Calculated properties

amorphous InGaZnO4 with a surface OH density of 6.9 nm⁻², band of the bend of OH bonded to Al and In (the higher in wavenumber of 2 such; one mode per cell) at the reacting site after the step O-AlCl2* + H2O → O-AlCl(OH)* + HCl (earlier: AlCl3 monomer binds at O-H and loses Cl as HCl), cell covering 1.2 square nanometres by DFT (PBEsol) (remark: not checked against measurements; one small patch, and a learned potential made the glass; the product may have lower forms; rough, from few k-points) → infrared intensity (per cell, summed over both in-plane directions) 66 km/mol
pristine Rh(111), band of the antisymmetric deformation of CH3 bonded to C (the higher in wavenumber of 2 such; one mode per cell) at the reacting site before the step Et* + H* → C2H6 (earlier: C2H6 dissociates at a bond to H), cell covering 1.0 square nanometres by r2SCAN+rVV10 → share of the named motion in the band 75 %
4H-SiC, Ca at the Si position (CaSi), 4H polytype, charge 0, spin 1, on the quasi-cubic site of Si, about Cs symmetry, nucleus: Ca with 5 C at 2.23 to 2.89 Å, part of the defect, 2.24 Å from the atom with the most spin by HSE06 hybrid DFT (remark: rough, as it's sensitive to the k-mesh; the isotropic part lacks core polarization) → isotropic ⁴³Ca hyperfine coupling a -8.91 MHz, axial ⁴³Ca hyperfine coupling b (A∥ = a + 2b) 4.22 MHz
ZrSiO4 (space group I41/amd), Al on Si's site next to a vacancy of O, in its lowest form at each charge by r2SCAN meta-GGA (remark: not checked against measurements) → relaxation volume (charge +2, Fermi level at the valence band top) 5.5 Å³, relaxation volume (charge +2, Fermi level at the conduction band bottom) 14.3 Å³
single O vacancy near where noncrystalline Al2O3 meets the (001) face of SnO, d = 7.6 Å from interface 2 into SnO, NN: 4 Sn by r2SCAN+rVV10 (remark: one site in one model; shallow levels aren't counted) → stable charge across the gap of SnO 0.00 e
wurtzite GaN (space group P63mc), Ge on Ga's site next to P on N's site, charge +1, Cs symmetry, local vibrational mode: the highest of 3, mainly a stretch of Ge-P, in a phonon gap by PBEsol at r2SCAN's lattice (remark: its lab check passed, but had no case like this) → harmonic wavenumber 486 cm-1
reaction SiH3CH3* → CH3* + SiH3* on Si-terminated IrSi(011) (axes b < a < c) precovered with 7.6 Si per nm², 1.57 nm² of surface per periodic cell by optB88-vdW//rev-vdW-DF2 (remark: not checked against measurements) → reaction energy (each species adsorbed separately) -0.85 eV
amorphous HfO2 film on amorphous InGaZnO4, Zn atom (bonded to 4 O at 1.91 to 2.17 Å; 2.3 Å from the defect's centre; 0.2 Å into the amorphous HfO2 from the interface) at interstitial H (charge +1; 1.0 Å into the amorphous InGaZnO4 from the interface) in a stack by HSE06 ΔSCF (remark: atoms' shifts narrowly missed their lab check; one small model of the interface; the band offset between the layers probably has the wrong sign) → core-level Zn 2p binding-energy shift (relative to the mean line inside the amorphous InGaZnO4 without the defect) -0.31 eV
C (space group Fd-3m), Si on C's site next to interstitial H, net spin 0 μB at charge +1 and 1 μB at charge 0, in a metastable form at charge +1 by HSE06 hybrid DFT (remark: the pair isn't bound at some charges) → mass-weighted displacement ΔQ between the charge states (+1/0) 2.53 amu^½ Å, largest displacement of an atom between the charge states (+1/0) 1.18 Å
CH3CH2OH on Me-amd-precovered Ru(0001) (3.1 Me-amd/nm²), 1.59 nm² cell, Me-amd: N,N'-dimethylacetamidinate by r2SCAN+rVV10//rev-vdW-DF2 (remark: the same calculation in rev-vdW-DF2 missed its lab check on clean surfaces; the clean surface's cell may differ in width; it binds differently on the clean surface) → change in adsorption energy from the clean surface (positive if weaker) 0.43 eV
the aqueous cleavage of the Si-Si bond of SiF3-SiH2SiH3 (a cluster model of silicon) by F⁻, 3 further explicit waters, etchant at 1 mol/L, associative path by LC-ωPBE-D3(BJ)/SMD//B3LYP-D4 (remark: this method missed its lab check) → Gibbs energy of the product complex relative to the separated reactants (25 °C) -114.6 kJ/mol
a bilayer of GaSe-type Ga2SSe (S-Ga-Ga-Se from the bottom) on PtSe2 in AbC BccB stacking, sites lettered from the bottom, anions in capitals, strained to a common lattice by optB86b-vdW (remark: not checked against measurements) → electrostatic potential step (vacuum above minus below) 311.7 mV, interlayer shear mode of rigid layers 13.2 cm-1, interlayer breathing mode of rigid layers 26.5 cm-1